{"formula": "tetragonal Al2SiTe", "sg": "I-42d", "case": "neutral Te monovacancy (V_Te)", "xc": "r2SCAN+rVV10 with the RPA's correction", "energy of a vacancy of Te with the RPA's correction [eV]": 4.04}